{"formula": "HfSiO₄ in the amorphous state", "case": "one He atom, bottleneck in one glass cell, saddle-point geometry, ring composition 2 Hf + 3 Si + 5 O, center-to-nearest-atom distance 2.28 Å in the unperturbed host, shortest contact r(He···O) = 2.39 Å", "xc": "r2SCAN+rVV10", "remark": "a learned potential made the glass", "atoms-in-molecules (AIM) charge on helium [e]": -0.02, "Δr_max of the host atoms [angstrom]": 0.12, "distortion energy of the glass matrix [eV]": 0.03}